Computed values

Calculations on the monoclinic Cu₂SnS₃(010) surface (11.4 Å thick layer) with PBE+U (remark: doubtful: it includes the strain energy of another functional's geometry) yield a surface energy of 0.48 J/m2. With PBE+rVV10L, we obtain for the trigonal TaMoN₂(101̄0) surface (space group P3̄m1) (10.0 Å thick layer) (remark: doubtful: it includes the strain energy of another functional's geometry) a surface energy of 2.36 J/m2. With PET-MAD-S 1.6 (machine-learned potential), we obtain for the trigonal Pd₂In₃(101̄0) surface (space group P3̄m1) (12.0 Å thick layer) a surface energy of 1.23 J/m2. With LDA, we obtain for the monoclinic MgZnO₂(010) surface (space group Cm) (5.0 Å thick layer) (remark: doubtful: it includes the strain energy of another functional's geometry) a surface energy of 1.42 J/m2. With PBE, we obtain for the (11-20) surface of In2PSb (space group R3m) (6.7 Å film) a surface energy of 0.41 J/m2. With PBEsol, we obtain for the monoclinic BiSbTe₄(010) surface (space group C2/m) (9.2 Å thick layer) a surface energy of 0.26 J/m2. With r2SCAN, we obtain for the C40 NbSi₂(0001) surface (space group P6₄22) (4.4 Å thick layer) (remark: doubtful: it includes the strain energy of another functional's geometry) a surface energy of 2.24 J/m2. Calculations on the (010) surface of FeCoB2 (space group Pmc21) (7.8 Å film) with SevenNet-l3i5 (machine-learned potential) yield a surface energy of 2.67 J/m2. With PBE+D3(BJ), we obtain for the B1 AlN(110) surface (8.6 Å thick layer) (remark: doubtful: it includes the strain energy of another functional's geometry) a surface energy of 3.78 J/m2. With PBE, we obtain for the tetragonal ScGaAlN₃(110) surface (space group I4mm) (6.5 Å thick layer) (remark: doubtful: it includes the strain energy of another functional's geometry) a surface energy of 0.86 J/m2. With PBE, we obtain for the monoclinic WP₂(100) surface (11.1 Å thick layer) (remark: doubtful: it includes the strain energy of another functional's geometry) a surface energy of 1.55 J/m2. With PBE, we obtain for the (11-20) surface of Zn5S3Se2 (space group R3m) (3.9 Å film) a surface energy of 0.25 J/m2. With MACE-MPA-0 (machine-learned potential), we obtain for the cubic Nb(110) surface (space group Im3̄m) (9.4 Å thick layer) a surface energy of 2.04 J/m2. Experimentally, Nb (Im-3m) has a mean surface energy of 2.21 J/m² (at melting point, in vacuum, zero creep). With r2SCAN, we obtain for the h-WO₃(112̄0) surface (space group P6/mmm) (5.0 Å thick layer) a surface energy of 2.10 J/m2. Calculations on the (0001) surface of alpha-Zr (space group P63/mmc) (12.9 Å film) with PET-OMat-S (machine-learned potential) yield a surface energy of 1.82 J/m2. When Zr (α (hcp), P63/mmc) is measured, the mean surface energy is 1.9 J/m². With PBE, we obtain for the (100) surface of GaAl2N2As (space group P21) (5.2 Å film) a surface energy of 0.70 J/m2. With PET-OMat-S (machine-learned potential), we obtain for the rhombohedral Cs₄PBr(112̄0) surface (space group R3̄m) (15.6 Å thick layer) a surface energy of 0.09 J/m2. With r2SCAN, we obtain for the tetragonal Sr₂HfZrO₆(100) surface (space group I4/m) (11.5 Å thick layer) (remark: doubtful: it includes the strain energy of another functional's geometry) a surface energy of 1.33 J/m2. Calculations on the (0001) surface of trigonal Te (space group P3121) (10.0 Å film) with WC yield a surface energy of 0.50 J/m2. With TPSS, we obtain for the (110) surface of Li3Sb (space group Fm-3m) (4.6 Å film) (remark: doubtful: it includes the strain energy of another functional's geometry) a surface energy of 0.53 J/m2. With PBE+D3(BJ), we obtain for the (11-20) surface of Ga2CO (space group P3m1) (8.3 Å film) (remark: doubtful: it includes the strain energy of another functional's geometry) a surface energy of 1.34 J/m2. Calculations on the (10-10) surface of Ti (space group P6/mmm) (5.1 Å film) with PBE yield a surface energy of 2.15 J/m2. In the lab, Ti (phase not stated) shows a mean surface energy of 1.69 J/m² (at melting point). With PBE, we obtain for the orthorhombic TiMoSi₂(100) surface (space group Pmn2₁) (7.9 Å thick layer) a surface energy of 1.92 J/m2. With MACE-MPA-0+D3(BJ) (machine-learned potential), we obtain for the monoclinic Li₂HfO₃(010) surface (space group C2/c) (4.5 Å thick layer) a surface energy of 3.01 J/m2. Calculations on the tetragonal GaAl₄As₅(100) surface (space group I4̄) (9.0 Å thick layer) with PBE (remark: doubtful: it includes the strain energy of another functional's geometry) yield a surface energy of 1.15 J/m2. Calculations on the (10-10) surface of TiReSi (space group P-62m) (7.8 Å film) with r2SCAN (remark: doubtful: it includes the strain energy of another functional's geometry) yield a surface energy of 2.94 J/m2. With LDA, we obtain for the wurtzite ZnO(101̄0) surface (space group P6₃mc) (8.5 Å thick layer) a surface energy of 1.16 J/m2. Calculations on the orthorhombic ZnSn₂O₅(001) surface (space group Cmcm) (10.3 Å thick layer) with revTPSS (remark: doubtful: it includes the strain energy of another functional's geometry) yield a surface energy of 1.68 J/m2. Calculations on the zinc-blende CdSe(110) surface (12.9 Å thick layer) with PET-OMat-S (machine-learned potential) yield a surface energy of 0.26 J/m2. Calculations on the tetragonal TiTaRu₂(110) surface (space group P4/mmm) (8.8 Å thick layer) with LDA (VWN) (remark: doubtful: it includes the strain energy of another functional's geometry) yield a surface energy of 2.69 J/m2. With MEAM (force field), we obtain for the (11-20) surface of PdNi (space group R-3m) (8.1 Å film) a surface energy of 1.64 J/m2. With PBE, we obtain for the (010) surface of CuInSSe (space group Cc) (4.1 Å film) a surface energy of 0.27 J/m2.